DFT results

HSE06+BSE gives BrCl in Cmcm ((100) in-plane biaxial strain of -1%) a binding energy Eb of the lowest-energy direct exciton of 1.629 eV and an energy of the first bright exciton of 2.712 eV.

DD-RSH-CAM gives AuBr in C2/m (on the lattice of AuI) a calculated electronic band gap of 2.99 eV.